With LDA, we obtain for RP-structured Sr3Zr2O7 ((001) film at -2% biaxial strain, space group Cmc21, the ideal Ruddlesden-Popper cell's axes a ≤ b, single domain at 0 K and fixed strain) (remark: not checked against measurements) a minimum eigenvalue of the total (electronic + ionic) dielectric tensor of 19.1, a principal static dielectric constant ε_2 (ε_1 ≤ ε_2 ≤ ε_3) of 27.4 and a maximum static dielectric eigenvalue ε_max of 31.5. With CCSD(T)//ωB97X-D3(BJ), we obtain for the electron-impact fragmentation of Ru(OH)3 gas into the positive ion Ru(OH)2⁺ and the negative ion OH⁻ (remark: not checked against measurements; a ground state's spin is unsure) a thermochemical reaction threshold ΔE(0 K) of 9.98 eV. Calculations on a free-standing (110) slab of monoclinic (P21/c) Hf0.5Zr0.5O2 with 4 cation layers (Hf and Zr ordered on alternating planes, unpassivated) with r²SCAN+rVV10 (remark: not checked against measurements) yield a ⟨d_M–O⟩ for surface μ_2-O of 1.98 Å, an average Bader charge of 2-fold coordinated surface O of -1.25 e, a ⟨d_M–O⟩ for surface μ_3-O of 2.10 Å and an average Bader charge of 3-fold coordinated surface O of -1.31 e. Calculations on NH2(ads) → NH(ads) + H(ads) on Ru(0001) with a preadsorbed NH density of 5.9 nm⁻² (slab area 1.02 × 10⁻¹⁴ cm² per cell) with optB88-vdW//rev-vdW-DF2 (remark: the same calculation in rev-vdW-DF2 missed its lab check on clean surfaces' barriers; counts from the reactant's rearranged layer) yield a reverse reaction barrier with respect to separately adsorbed products of 1.29 eV and a TS energy shift, covered minus clean surface, gas-referenced of 0.44 eV. Calculations on the reaction [C4H10O3P]H* + Hf(NMe2)4 → [C4H10O3P]Hf(NMe2)3* + HNMe2 (Hf(NMe2)4 = tetrakis(dimethylamido)hafnium) at a full inhibitor layer of butylphosphonic acid (bound by BuPO3H2 + OH* → PC4H10O3* + H2O; 3.3 per nm²) on amorphous HfO2 with 6.7×10¹⁴ OH/cm² (10 Pa gas pressure, 1.19 nm² cell) with transition-state theory on HSE06-D3(BJ)//r²SCAN+rVV10 (remark: not checked against measurements; from a constrained structure, not a true saddle; one patch of a glass that a learned potential made; the top may be a constrained point on the way into the layer; with estimated vibrations) yield an Arrhenius activation energy for reaction from the adsorbed state (250 °C) of 0.41 eV, a log10 of the forward rate constant from the adsorbed state (s⁻¹) at 250 °C of 3.5, a log10 of the back-reaction rate constant in s⁻¹ at 250 °C of 5.5 and a log10 of the reaction probability per impingement at T = 250 °C of -9.0. Calculations on the Σ3 [1-10] (55-1)/(117) asymmetrical tilt grain boundary in diamond-structure carbon with r²SCAN (remark: not checked against measurements) yield a bulk W_sep on the GB planes of 10.90 J/m2. With rev-vdW-DF2//r²SCAN+rVV10, we obtain for the reaction Ru(dmbd)(CO)3 → Ru(dmbd)(CO)2* + CO* (dissociative adsorption; dmbd = 2,3-dimethylbutadiene) on bare Mo(110) (1.12 nm² cell) (remark: not checked against measurements) an E_ads of the unreacted molecule (negative = bound) of -5.07 eV, an energy change on going from the separated reactants to the product of -4.97 eV and a reaction energy ΔE, separated reactants → product, at the most favorable site found of -5.27 eV. Calculations on crystalline silicon (Fd-3m) doped to 1.5×10²¹ cm⁻³ with substitutional lead (3.12 atomic percent) (neutral dopants in a periodic supercell, undoped r2SCAN lattice parameters, without SOC) with HSE06 on r²SCAN geometries (remark: this method missed its lab check; other states lie between the host-like edges) yield a theoretical change in E_g with doping (host-like valence edge to host-like conduction edge) of -0.136 eV. With PBEsol, we obtain for wurtzite Al0.67Sc0.33N doped with 8.33% B on the cation sites (cell and ions relaxed to zero stress, one Al28Sc16B4N48 SQS cell, single ferroelectric domain) (remark: the same calculation in r2SCAN+rVV10 missed its lab check) a d33 of 27.7 pm/V, a d31 of -9.8 pm/V, a d15 of -2.7 pm/V and a film piezoelectric modulus d33,f under substrate clamping, along c of 13.70 pm/V. With PBEsol on r²SCAN geometries, we obtain for the (110) APB in GaAs (F-43m, #216) (offset in-plane from the ideal structure, biaxially tensile-strained by 2% parallel to the plane) (remark: not checked against measurements) a fault energy per unit area of 391 mJ/m². Calculations on the reaction O-H* + HfCl4 → O-HfCl3* + HCl (first ligand exchange) on hydroxylated α-Al2O3(1-102), with 4.1 terminal OH and 4.1 bridging OH per nm² (slab model with a 1.22 nm² lateral cell) with ωB97M-V//r²SCAN+rVV10 (remark: not checked against measurements) yield an E_ads of the unreacted molecule (negative = bound) of -3.19 eV, an E(separated products) − E(separated reactants) of -2.03 eV, an overall reaction energy at the best site found, separated reactants to separated products of -2.29 eV, a reaction energy excluding product desorption (separated reactants to adsorbed products) of -2.33 eV and a desorption energy of the gas-phase product of 0.30 eV. With ωB97M-V//ωB97X-D3(BJ), we obtain for the gas-phase dissociative electron attachment e⁻ + Mo(NtBu)Cl2 → MoCl2 + NtBu⁻ (remark: not checked against measurements) a thermochemical reaction threshold ΔE(0 K) of 4.51 eV. With rev-vdW-DF2, we obtain for the (112) slab of tetragonal MoSi2 with one As atom substituted at the Mo site 5.0 Å below its Si-terminated surface (remark: this method missed its lab check on pure metals) an E_form(As_Mo) with respect to AsH3(g) − 3/2 H2(g) and solid Mo of 3.86 eV. Calculations on HfCl4/Co(0001), clean surface (intact molecule, surface coverage 1.19 nm^-2) with vdW-DF2 yield a shortest bond from adsorbate Hf to surface Co of 2.43 Å. With HSE06, we obtain for a defect pair of a single vacancy and an interstitial chlorine atom in diamond cubic Si (total spin moment of 1 μB in the +2 charge state and 0 μB in the +1 charge state) (remark: may be a broken-symmetry spin state; such values missed their lab check) a FWHM at 0 K of the luminescence from electron capture by a centre of charge +2 of 0.07 eV. Calculations on the reaction SnH2I(g) + e⁻ → SnHI⁺(g) + H⁻(g) + e⁻ with r²SCAN-D4//ωB97X-D3(BJ) (remark: not checked against measurements) yield a thermochemical reaction threshold ΔE(0 K) of 9.58 eV. With ωB97M-V//ωB97X-D3(BJ), we obtain for the gas-phase dissociation CoCl2(PMe3)⁺ → CoCl2⁺ + PMe3 (remark: not checked against measurements) a ΔE_diss(0 K) of 3.92 eV. With scalar-relativistic MP2, we obtain for an isolated B⁰–As⁰ atom pair (lowest state identified, spin-unrestricted SCF) (remark: unlike r2SCAN's) a number of spin-up minus spin-down electrons with the atoms 0.1 Å apart of 2 and a number of spin-up minus spin-down electrons with the atoms 1.6 Å apart of 0.00. Calculations on the Al–O scission reaction between HCl and a water-solvated aluminum silicate cluster (Al(OH)2(H2O)-OSi(OH)3) (microsolvated by 3 additional H2O, c(preassociated etchant) = 1 mol/L, entering ligand first adds to the metal center) with LC-ωPBE-D3(BJ)/SMD//B3LYP-D4 (remark: this method missed its lab check; includes the metal's uptake of water; the metal may hold too few waters; forms with a further bridge, which can be much lower, were left out) yield a ΔG of the product complex vs. separated reactants (25 °C) of -10.6 kJ mol⁻¹. Calculations on InMe3 adsorbed on hydroxylated wurtzite ZnO(0001), with 5.6 bridging OH per nm² (intact molecule, surface coverage 0.92 nm^-2) with r²SCAN+rVV10 (remark: not checked against measurements; the slab has an unscreened polarization field; at best metastable, as a reacted form is lower in r2SCAN+rVV10; a bond of the surface opens) yield an adsorption energy (negative if bound) of -1.52 eV. Calculations on the gas-phase dissociative electron attachment e⁻ + AlH2(NMe3) → AlH(NMe3)⁻ (as loosely held pieces) + H with PBE0-D3(BJ)//ωB97X-D3(BJ) (remark: not checked against measurements) yield a thermochemical reaction threshold ΔE(0 K) of 2.81 eV. Calculations on wurtzite AlN doped with 33.3% Sc on the cation sites ((0001)-oriented film at +1% epitaxial strain, biaxial, one Al32Sc16N48 special quasirandom structure, uniform switching through the hexagonal layered (h-BN-type) phase) with HSE06 on r²SCAN+rVV10 geometries yield a theoretical energy gap (at the transition state) of 2.50 eV. Calculations on Hf0.5Zr0.5O2 in the polar orthorhombic phase (space group Pca2_1, No. 29) with uncompensated V_O on 1.56% of O sites (fully relaxed, single Hf16Zr16O63 SQS) with HSE06 (remark: not checked against measurements) yield a lattice parameter a of 5.254 Å, a cell length b of 5.046 Å and a lattice parameter c of 5.065 Å. Calculations on V_O with added H near the a-SiO2/a-InGaZnO4 interface (model 2) (3.4 angstroms inside the InGaZnO4 (amorphous) from interface 2) with TASK (remark: one site in one model; the passivant doesn't stay bonded at the defect; includes a wider rearrangement of the stack; its depth differs with its charge; the same calculation in HSE06 missed its lab check) yield a thermodynamic charge-state transition energy (+3/+1) measured from the valence band top of amorphous InGaZnO4 of 1.28 eV.